Si, complex formed by gallium on a lattice site and gallium on a lattice site (Ga<sub>Si</sub>–Ga<sub>Si</sub>), charge -1, spin 1/2, about D3d symmetry, nucleus: Si with 4 Si at 2.36 Å, 6.54 Å from the atom with the most spin, mean of 6 alike; PBEsol on HSE06 geometries; Voronoi spin population of the atom: 0.003 electrons